formula & space group & method & inverse range of the screening [Å⁻¹] \\
\hline
β-NaFeO2-type MgSiN$_{2}$ & - & a fit to the RPA's screening (on r2SCAN's bands) & 1.40 \\
monoclinic Lu$_{2}$BiO$_{3}$Cl$_{3}$ & P2$_{1}$/m, No. 11 & a fit to the RPA's screening (on r2SCAN's bands) & 1.32 \\
monoclinic Na$_{2}$HgSiO$_{4}$ & Pc, No. 7 & a fit to the RPA's screening (on r2SCAN's bands) & 1.29 \\
monoclinic CsNbOF$_{4}$ & C2, No. 5 & a fit to the RPA's screening (on r2SCAN's bands) & 1.34 \\
hexagonal RbCdAs & P6$_{3}$/mmc, No. 194 & a fit to the RPA's screening (on r2SCAN's bands) & 1.08 \\
trigonal TlGa$_{11}$As$_{12}$ & P3m1, No. 156 & a fit to the RPA's screening (on r2SCAN's bands) & 1.18 \\
orthorhombic MgNb$_{2}$O$_{4}$ & Pnnm, No. 58 & a fit to the RPA's screening (on r2SCAN's bands) & 1.40 \\
tetragonal Al$_{2}$TeO$_{6}$ & P4$_{2}$/mnm, No. 136 & a fit to the RPA's screening (on r2SCAN's bands) & 1.48 \\
monoclinic GeSe$_{2}$ & P2$_{1}$/c, No. 14 & a fit to the RPA's screening (on r2SCAN's bands) & 1.17 \\
CdAl2SnN4 & Pc & a fit to the RPA's screening (on r2SCAN's bands) & 1.37 \\
tetragonal ordered Mg$_{0.2}$Hg$_{0.8}$Se$_{0.1}$S$_{0.9}$ & P$\bar{4}$, No. 81 & a fit to the RPA's screening (on r2SCAN's bands) & 1.19 \\
trigonal ordered AgIn$_{0.5}$Al$_{0.5}$O$_{2}$ & P$\bar{3}$m1, No. 164 & a fit to the RPA's screening (on r2SCAN's bands) & 1.39 \\